DFT results

HSE06 run on HfNAt, P substituting for N in a sheet, 1 in 8 (remark: doubtful) finished: ionization potential = 5.51 eV
r²SCAN run on SnGe₃SeTe₃ [R3m], neutral germanium monovacancy (site 3 of 3), 32 atoms per supercell, pure elements as reference finished: defect formation energy = 0.20 eV
PBEsol+DMFT run on CoNi, (001) film, ~8 Å thick ({10-11} of the parent hexagonal lattice), outermost Co replaced by Mn finished: largest lasting moment of a d shell in the paramagnet = 3.577 μB, largest instantaneous moment of a d shell = 3.723 μB
B3PW91 run on MnPdPtO₆ [P312] finished: net moment = 0.33 μB per atom
PBEsol run on SrLa₃Al₈ [P3m1], zinc replacing aluminum (site 1 of 4), 1 out of 24 finished: density of states within about 0.4 eV of the Fermi level = 0.597 states/eV per atom
LDA run on Cu2ZnSnS4 [I-4], Bi substituting for Cu (site 1 of 2), 1 in 10 finished: theoretical gap between filled and empty levels = 0.000 eV
PET-OMAD-S (machine-learned potential) run on Pd₃CuAgSb [Pm] finished: energy of mixing from Pd3Ag2Sb and Pd3Cu2Sb in the Cmmm structure = 12.48 meV/atom
PBEsol run on MgY2F8 [C2/m], (010) surface, 10.5 Å film finished: ionization potential = 8.33 eV
HSEsol run on LaRhNiSnAs [P4/nmm] finished: density of states within about 0.2 eV of the Fermi level = 0.415 states/eV per atom
r²SCAN run on AgHgSI [Pmma], bromine replacing iodine (6-fold site), 1 out of 8 finished: lattice constant a = 10.07 Å, lattice constant b = 4.648 Å, lattice constant c = 10.09 Å, mean distance from the doped site to its 6 nearest neighbours = 3.256 Å, change in volume per atom = -1.117 %
mTASK run on Zr₅TaGe₄ [P4/m] finished: density of states within about 0.4 eV of the Fermi level = 0.540 states/eV per atom
PBEsol run on AgCu₂Cl₄ [P4̄2m], cadmium replacing copper, 1 out of 8 finished: lattice constant a = 5.250 Å, lattice constant c = 5.902 Å, mean distance from the doped site to its 4 nearest neighbours = 2.475 Å, change in volume per atom = 2.780 %
N12 run on ZrCo4Ge6 [I-42m], (001) surface, 4.3 Å film finished: work function = 4.56 eV
r2SCAN+rVV10 run on tin sesquisulfide [P2₁/m], sheet, 1 ML finished: cleavage energy = 0.32 J/m²
PBEsol run on HfZr₄CN₄ [I4mm], lead replacing zirconium (site 3 of 4), 1 out of 20 finished: substitution energy = 7.14 eV
HSE06 run on V₄N₂PAs [P6̄m2] finished: density of states within about 0.4 eV of the Fermi level = 0.498 states/eV per atom
PET-OMat-S (machine-learned potential) run on MnNi₆Ga [P4/mmm], iron replacing nickel (next to 4 Mn and 8 Ni), 1 out of 24 finished: substitution energy = 0.30 eV
HSE06 run on ZrAgAl(112̄0) surface [P6̄m2], thickness t = 6.7 Å finished: density of states within about 0.2 eV of the Fermi level = 0.560 states/eV per atom
PBEsol run on Hf₂NiC [Cmcm] (remark: without LO-TO splitting) finished: top optical phonon = 629 cm⁻¹
r2SCAN0 run on BaH₂Cu₃V₂O₁₀ [C2/m] (remark: not the ground state) finished: theoretical gap between filled and empty levels = 4.478 eV, largest spin moment on one atom = 0.818 μB
PBEsol run on CrRu₅(010) surface [Cm], thickness t = 8.0 Å finished: work function = 4.45 eV
r2SCAN+rVV10 run on CuBC4N4 [P-43m], W substituting for Cu, 1 in 4 finished: substitution energy = 3.52 eV
PBEsol run on NbRh₂Al [P4/mmm], neutral aluminum monovacancy, 32 atoms per supercell, pure elements as reference finished: defect formation energy = 3.80 eV
r²SCAN run on TiCu₂Al [P6₃/mmc] finished: theoretical band gap = 0.00 eV